Calculated properties

compound  system  theory  remark  activation barrier (from the adsorbed state) [eV]  transition-state energy (relative to the separated reactants) [eV]  reverse barrier (from the adsorbed products) [eV]  overall barrier (largest rise from any state to a later one, desorption included) [eV]
α-cristobalite SiO2(101) at a hydroxyl coverage of 4.9 nm⁻² (one OH per silanol Si)  reaction B-O-H* + GaMe3 → B-O-GaMe2* + CH4 (next cycle's ligand exchange; following O-H* + BCl3 → O-BCl2* + HCl and then O-BCl2* + H2O → O-BCl(OH)* + HCl and then O-BCl(OH)* + H2O → O-B(OH)2* + HCl; the grafted B is bonded to one O of the surface), cell area 1.63 nm²  HSE06-D3(BJ)//r2SCAN+rVV10  r2SCAN+rVV10 missed its lab check on barriers  1.08  0.24  1.55  1.08